Task: estimate the DFT (r2SCAN) result for intermetallic Hf3CoPd2Al3 in P-62m, hexagonal.
Answer: plasma energy 2.96 eV, √⟨v_F²⟩ 2.78 ×10⁵ m/s, electrical resistivity times electron MFP 19.3 ×10⁻¹⁶ Ω m², lowest free-carrier plasma energy 1.47 eV, highest plasma frequency ωp in any direction 4.69 eV and resistivity scaling figure of merit ρλ for the best axis 9.18 ×10⁻¹⁶ Ω m²

Task: estimate the DFT (r2SCAN) result for intermetallic PdCuZn2 in Pmmn, orthorhombic.
Answer: plasma energy 7.99 eV, √⟨v_F²⟩ 10.5 ×10⁵ m/s, electrical resistivity times electron MFP 8.46 ×10⁻¹⁶ Ω m², lowest free-carrier plasma energy 6.70 eV, highest plasma frequency ωp in any direction 8.92 eV and resistivity scaling figure of merit ρλ for the best axis 7.03 ×10⁻¹⁶ Ω m²

Task: estimate the DFT (r2SCAN) result for scandium zirconium silicide (Sc3ZrSi8) in Pmm2, orthorhombic.
Answer: plasma energy 4.48 eV, √⟨v_F²⟩ 6.56 ×10⁵ m/s, electrical resistivity times electron MFP 17.1 ×10⁻¹⁶ Ω m², lowest free-carrier plasma energy 2.57 eV, highest plasma frequency ωp in any direction 5.29 eV and resistivity scaling figure of merit ρλ for the best axis 12.5 ×10⁻¹⁶ Ω m²

Task: estimate the DFT (r2SCAN) result for Ag14AuGa in Amm2.
Answer: plasma energy 6.77 eV, √⟨v_F²⟩ 10.6 ×10⁵ m/s, electrical resistivity times electron MFP 12.2 ×10⁻¹⁶ Ω m², lowest free-carrier plasma energy 6.61 eV, highest plasma frequency ωp in any direction 6.86 eV and resistivity scaling figure of merit ρλ for the best axis 11.9 ×10⁻¹⁶ Ω m²